ordered CsMg0.5Cd0.5Sb in P-4m2 was studied in r2SCAN meta-GGA, where its elastic constant C44 equals 7.19 GPa, its Poisson's ratio from the Hill-averaged bulk and shear moduli equals 0.252, its polycrystalline P-wave velocity equals 2.668 km/s, its polycrystalline transverse sound velocity equals 1.536 km/s and its θD from the mean sound velocity equals 152.7 K.
Within SevenNet-0 (machine-learned potential), a V(Sb)[0] center (site 1 of 2) in In3NPSb in Cm (36-atom cell, from the pure elements) is found to have a formation energy of -0.18 eV.
Within r2SCAN meta-GGA, the (110) face of rock-salt neptunium monotelluride (12.9 Å film) (remark: doubtful: it includes the strain energy of another functional's geometry) is found to have a surface energy of 0.32 J m⁻².
The (10-10) face of Y6AlTe2 in P-62m (14.2 Å film) was studied in HISS (remark: doubtful: it includes the strain energy of another functional's geometry), where its surface energy equals 0.64 J m⁻².